Simulation summary

orthorhombic Ag7Al (No. 47), zinc substituting for silver (site 3 of 4), substitution level 1/28 by r2SCAN => electronic DOS in a window of about ±0.4 eV centered on the Fermi energy 0.252 states/eV per atom
cubic RuCoGaSi (No. 216), neutral antisite gallium on the cobalt sublattice, 32-atom supercell, referenced to the pure elements by r2SCAN => formation energy 3.08 eV
triclinic Cu4NiSi2S7 (No. 1), germanium substituting for silicon, substitution level 1/4 by PBEsol => electronic DOS in a window of about ±0.4 eV centered on the Fermi energy 0.448 states/eV per atom, DOS spin polarization near EF -17.28 %, net spin magnetic moment per cell 2.294 μ_B, largest on-site spin moment 0.640 μ_B
tetragonal CrCuAl2 (No. 123), neutral antisite copper on the aluminum sublattice, 32-atom supercell, referenced to the pure elements by HSE06 (remark: doubtful: it includes the strain energy of another functional's geometry) => formation energy 0.66 eV
tetragonal KGaPo2 (No. 140) by r2SCAN => calculated electronic band gap 0.60 eV
Be2ZnTe3 (Cc), Ag substituting for Zn, 1 in 6 by MS1 => calculated maximum bandgap in the neighbourhood of the Fermi energy 2.247 eV, calculated HOMO-LUMO gap 0.000 eV
cubic ScHfIrCo (No. 216), neutral helium interstitial, 32-atom supercell by r2SCAN => electronic DOS in a window of about ±0.4 eV centered on the Fermi energy 0.353 states/eV per atom, DOS spin polarization near EF 51.77 %, net spin magnetic moment per cell 8.273 μ_B, largest on-site spin moment 1.500 μ_B
tetragonal MnAu5In (No. 123) by TASK => electronic DOS in a window of about ±0.4 eV centered on the Fermi energy 0.309 states/eV per atom, DOS spin polarization near EF -13.55 %, largest on-site spin moment 4.434 μ_B
tetragonal WCo2Al (No. 123) by r2SCAN+rVV10 => volume 11.9 Å³/atom
La2AgCu (Pmn21), (100) surface, 4.7 Å film by BEEF-vdW (remark: doubtful: it includes the strain energy of another functional's geometry) => specific surface energy 0.87 J m⁻²
Si3Ge5 (Cm) by GFN1-xTB (tight binding) => volume 23.4 Å³/atom
cubic CsKSiH6(110) surface (No. 216), t_film = 11.4 Å by MS-B86bl => calculated electronic band gap 2.88 eV